C18H14N2S4 (P21/c) / r²SCAN+D4 / average electron effective mass 3.09 m₀